Calculated properties

| Crystal | Space group | Case | Functional | Wavenumber of the lowest-lying optical phonon at the Brillouin zone centre (negative if imaginary) [cm-1] |
|---|---|---|---|---|
| AgNCO | P21/m | -3% uniaxial strain along [100] | rVV10 | 38.17 |
| CaGeN | P4/nmm | +3% strain applied along the [001] axis | MACE-MPA-0 (machine-learned potential) | 110.1 |
| Pd2AgZn | P4/mmm | - | PET-OMat-S (machine-learned potential) | 108.1 |
| Nb3Cu2Al | P4/mmm | - | PET-OMat-S (machine-learned potential) | 89.42 |